We ran optB88-vdW on Na2C2PN (space group #25) (remark: doubtful: it includes the strain energy of another functional's geometry) and found that its energy of mixing from NaCN and NaCP in the Pmmn structure is 78.18 meV/atom.